formula	functional	Ge height above the topmost atoms of the clean surface [Å]	Ge off-centering distance [Å]	closest germanium–titanium contact distance [Å]	closest germanium–silicon contact distance [Å]	net charge on germanium (Bader partitioning) [e]	largest host-lattice atomic displacement u$_{max}$ [Å]
Ge substituting for one Si atom at a depth of 2.6 Å in Si/Ti-terminated Ti$_{5}$Si$_{3}$(0001)	rev-vdW-DF2	-2.58	0.02	2.60	3.01	-1.55	0.03